DFT results

* beta-Zn2V2O7 (C2/m), -1.2% uniaxial strain along [100]: PBEsol m$_{e}$* 1.35 m_0